First-principles data

cubic Ge6 K7 Na1 Sn2 (Pa-3) by r2SCAN => density ρ 2.87 g/cm3, energy relative to competing phases 27 meV atom⁻¹, cohesion energy 2.58 eV per atom
rhombohedral Hf6 In1 N4 (R-3m) by PBEsol => theoretical E_gap 0.00 eV